SmF3 (P-3c1): calculated and measured properties

Density: calculated: DFT (r2SCAN) 7.04 g/cm³ | expt.: 6.93 g/cm³ (LaF3 type); 6.925 g/cm³ (hexagonal LaF3 type, X-ray density, X-ray diffraction)